NaCl-type lithium iodide by r2SCAN -> highest vibrational frequency at Γ including longitudinal-transverse optical splitting 277 cm^-1, long-wavelength LO phonon frequency ωLO 277 cm^-1